Computed values

Crystal & Symmetry & Case & Theory & Remark & Result \\
\hline
YRhPtSi2 & I-4m2 & neutral Rh vacancy, 25-atom cell, from the pure elements & optPBE-vdW & doubtful: it includes the strain energy of another functional's geometry & formation energy E_f 1.53 eV \\
K₂HfHF₅ & Amm2, No. 38 & - & SevenNet-l3i5 (machine-learned potential) & - & volume 14.3 Å^3/atom \\
Pt₃Se₄ & R3̄m, No. 166 & - & r2SCAN+rVV10 & - & length of lattice vector a 3.742 Å; c-axis length 34.62 Å \\
CaIrB & C2/m & (100) surface, 10.4 Å film & DFT (PBEsol) & - & WF 4.15 eV \\
BaYb₂NiO₅ & Immm, No. 71 & - & DFT (r2SCAN) & - & density of electronic states g(E) within roughly 0.2 eV on either side of the Fermi level 0.539 states/eV per atom; largest on-site spin moment 1.372 μ_B \\
HfVGa & P4/nmm & (100) surface, 5.5 Å film & DFT (r2SCAN) & - & calculated band gap E_g 0.00 eV \\
In₂HfO₅ (001) surface & Cmcm, No. 63 & 16.1 Å thin film & DFT (r2SCAN) & - & valence band maximum below the vacuum level 6.30 eV \\
TiNi₂ZnAl₄ & C2/m, No. 12 & - & HISS & - & density of electronic states g(E) within roughly 0.4 eV on either side of the Fermi level 0.297 states/eV per atom \\
IrRhAl2 & Fm-3m & - & DFT (r2SCAN) & - & density of electronic states g(E) within roughly 0.2 eV on either side of the Fermi level 0.305 states/eV per atom; average electron speed at the Fermi level 4.646 10⁵ m/s \\
Ni3CuAl2 & Cmmm & - & vdW-DF2 & - & density of electronic states g(E) within roughly 0.4 eV on either side of the Fermi level 0.459 states/eV per atom \\
Y₄P₃Bi & Pm3̄m, No. 221 & - & PET-OMat-S (machine-learned potential) & - & B_0 71 GPa \\
Pt₂In₃ & P3̄m1, No. 164 & nickel substituting for indium (11-fold site), 1 of 18 replaced & hybrid DFT (HSE06) & doubtful & substitution energy 1.57 eV \\